{"formula": "monoclinic ZrO2", "case": "defect pair of F at the O position and F at the O position, charge +1, spin 1/2, on the O site with 3 Zr at a mean 2.09 Å and the O site with 3 Zr at a mean 2.09 Å, about C1 symmetry, nucleus: Zr with 7 O at 2.07 to 2.27 Å, 3.28 Å from the atom with the most spin", "xc": "HSE06", "remark": "not checked against measurements", "⁹¹Zr quadrupole coupling constant CQ [MHz]": -16.8, "quadrupolar asymmetry parameter ηQ": 0.33}
{"formula": "the gas-phase ligand exchange WO(CH3)2F2 + Al(CH3)3 → WO(CH3)3F + Al(CH3)2F", "xc": "transition-state theory with Eckart tunneling on r2SCAN-D4//ωB97X-D3(BJ)", "remark": "not checked against measurements; in ωB97M-V at 300 °C it's limited by collisions, so only an upper bound; overstated, as the saddle lies below the reactants", "log10 of the high-pressure-limit rate constant (cm³ molecule⁻¹ s⁻¹) at 100 °C": -9.5, "log10 of the high-pressure-limit rate constant (cm³ molecule⁻¹ s⁻¹) at 200 °C": -9.9, "log10 of the high-pressure-limit rate constant (cm³ molecule⁻¹ s⁻¹) at 300 °C": -10.7, "log10 of the high-pressure-limit rate constant (cm³ molecule⁻¹ s⁻¹) at 400 °C": -11.3}
{"formula": "Si0.5Ge0.5(100) (2×1) reconstruction with one F on each atom of the dimers", "case": "etch step (*Ge)GeF3 + *Ge-F → *Ge + *Ge + GeF4(g) (GeF4 leaving, with a neighbour's F; once the site has reacted with 2 F2), 1.22 nm² cell", "xc": "RPBE//r2SCAN+rVV10", "remark": "r2SCAN+rVV10 missed its lab check on desorption; one random arrangement of the alloy", "ΔE to the separated products [eV]": 0.06, "ΔE_des of the gaseous product [eV]": -0.30}
{"formula": "amorphous GaZnO_x (Ga/Zn = 1/5)", "case": "Zn atom (bonded to 4 O and 1 H; to 4 O without the defect; 1.80 Å from the defect) at interstitial H (charge -1; as H on metal; nearest metals Zn at 1.6 Å, Zn at 1.8 Å, Zn at 3.0 Å, Zn at 3.0 Å and Zn at 3.2 Å)", "xc": "r²SCAN", "remark": "such values missed their lab check; a learned potential made the glass; usually not the lowest form at this charge", "⁶⁷Zn quadrupolar coupling constant C_Q [MHz]": 12.8, "ηQ": 0.68}
{"formula": "Ca/Ge co-doped rocksalt GaN with 4.17% Ca and 4.17% Ge on the cation sites", "case": "stress-free, one quasi-random Ga44Ca2Ge2N48 cell", "xc": "r2SCAN+rVV10", "effective CN of Ga": 5.9, "average first-shell bond length of Ga [Å]": 2.109, "effective CN of Ge": 6.0, "average first-shell bond length of Ge [Å]": 2.043, "effective CN of Ca": 6.0, "average first-shell bond length of Ca [Å]": 2.291}
{"formula": "4H-SiC", "case": "defect pair of Mg at the Si position and P at the C position, 4H polytype, charge 0, spin 1/2, on the quasi-cubic site of C and the quasi-cubic site of Si, about Cs symmetry, nucleus: Mg with 4 C at 2.03 to 2.53 Å and 1 P at 2.34 Å, part of the defect, 2.13 Å from the atom with the most spin", "xc": "HSE06", "remark": "the isotropic part lacks core polarization", "isotropic HFCC of magnesium-25 [MHz]": 2.14, "anisotropic ²⁵Mg hyperfine coupling constant b (A∥ = a + 2b) [MHz]": -3.17}
{"formula": "clean Si(001)-2×1", "case": "band of the wag of GeH2 bonded to Ge (mixed with the rock of GeH2 bonded to Ge; the lower in wavenumber of 2 such; one mode per cell) at the reacting site after the step Ge2H6(g) → Ge2H5* + H* (at the two atoms of one dimer (bare Ge and bare Ge)), 2.4 nm² cell", "xc": "r2SCAN+rVV10", "remark": "the product may have lower forms", "ω_harm [cm^-1]": 486, "harmonic freq. (deuterated, H → D) [cm^-1]": 348}
{"formula": "α-cristobalite SiO2(101) surface with 4.9 single silanol groups per nm²", "case": "band of the O-H stretch of weakly hydrogen-bonded OH bonded to Si (one mode per cell) at the reacting site after the step O-H* + Hf(MeCp)2Me(OMe) → O-Hf(MeCp)2Me* + MeOH, 1.6 nm² cell", "xc": "rev-vdW-DF2", "remark": "not checked against measurements; the product may have lower forms", "IR intensity per cell with the field normal to the surface [km/mol]": 13}
{"formula": "H adsorbed on clean GaN(10-10), coverage 6.1 nm⁻²", "case": "reaction H(g) → H(surface), 0.99 nm² cell", "xc": "RPBE//r2SCAN+rVV10", "remark": "not checked against measurements", "mean ΔE_rxn from zero up to this coverage [eV]": -3.08}
{"formula": "Cl-precovered Mo(110) (8.9 Cl per nm²) with adsorbed CH3OH", "case": "1.12 nm² cell", "xc": "RPBE//rev-vdW-DF2", "remark": "the same calculation in rev-vdW-DF2 missed its lab check on clean surfaces; it binds differently on the clean surface", "change in E_ads with respect to the pristine surface (positive = less strongly bound) [eV]": 0.40}
{"formula": "amorphous InGaO_x (In/Ga = 1/2)", "case": "O atom (neighbours Ga at 1.83 Å (which has 4 O), In at 2.12 Å (5 O), In at 2.26 Å (6 O)), defect-free, quenched sample 5, 1 eV broadening, energy scale calibrated to ZnO's measured peak", "xc": "r2SCAN with half a core hole", "remark": "not checked against measurements; a learned potential made the glass", "peak absorption cross section at the oxygen K edge (1st peak out of 2) [Mb]": 1.25, "absolute height of the 2nd of 2 peaks in the oxygen K-edge absorption spectrum [Mb]": 1.06}
{"formula": "bond scission of adsorbed CH2 that gives CH* and H* on rhodium (100)", "xc": "RPBE//rev-vdW-DF2", "activation energy from the adsorbed reactant [eV]": 0.03}
{"formula": "cubic Y2O3", "sg": "Ia-3, No. 206", "case": "defect pair of N at the O position and an Y monovacancy, charge -3, C1 symmetry, local vibrational mode: the only one found about its light atoms", "xc": "PBEsol at r2SCAN's lattice", "remark": "its lab check passed, but had no case like this; may lie within the host's longitudinal optical band", "harmonic vibrational wavenumber [cm^-1]": 607}
{"formula": "amorphous CaMgSi2O6", "case": "reaction Si-O + NH3 → Si-NH2 + H-O of one molecule with one Si-O bond, at one 1.68 Å bond picked as typical, with the attacked Si bonded to 4 O, and the leaving O to 2 Si and 1 Ca at angles of 89° and 124° to the bond, before the molecule comes", "xc": "r2SCAN+rVV10", "remark": "a learned potential made the glass", "partial charge of the attacked silicon from Bader analysis [e]": 3.21, "Bader charge of the leaving oxygen [e]": -1.66}
{"formula": "gas-phase protonolysis TS for Al(CH3)3 + PH3 → Al(CH3)2(PH2) + CH4", "case": "singlet path", "xc": "ωB97X-D3(BJ)", "length of the breaking Al–C bond [Å]": 2.10, "bond order (Mayer) of the Al–C bond undergoing cleavage": 0.67, "length of the breaking H–P bond [Å]": 1.76, "bond order (Mayer) of the H–P bond undergoing cleavage": 0.46, "r(Al–P) for the bond being formed [Å]": 2.49, "forming-bond Al-P Mayer BO": 0.52}
{"formula": "β-Si3N4(0001) covered with NH2 (6.0 nm⁻²) and NH (6.0 nm⁻²)", "case": "those unreacted N-H bonds that were held in place (18 per cell) around the step N-H* + Hf(OMe)4 → N-Hf(OMe)3* + MeOH, 1.5 nm² cell", "xc": "finite-field PBEsol", "remark": "not checked against measurements; each bond is taken as a local mode", "combined infrared band strength of their stretches prior to the step, for polarisation normal to the surface [km/mol]": 175}